First-principles data

r2SCAN+rVV10 predicts that polar o-ZrO2 with 18.8% of the cations replaced by Al and 4.69% of the O sites left vacant as compensation (0 GPa, Zr26Al6O61 quasirandom supercell, single configuration, single domain, 1-axis on the long axis, 3-axis on the polarization vector as defined from cubic fluorite) (remark: not checked against measurements; the polar phase is strongly distorted) has a C44 of 54 GPa, a C55 of 55 GPa and a C66 of 82 GPa.

HSE06 hybrid DFT predicts that Ir incorporated on the Hf sublattice in hafnia (Pca21) (remark: a charge may not be stable; the carriers may be the host's own) has a maximum stable charge state, q_max of 3 e.